Calculated properties

According to PET-OMat-S (machine-learned potential), GaNbO$_4$ (space group F-43m, no. 216) (uniaxial strain ε = +1.5% along [110]) has an energy relative to the unstrained cell of 0.926 meV/atom and a uniaxial stress, positive in tension of 0.763 GPa.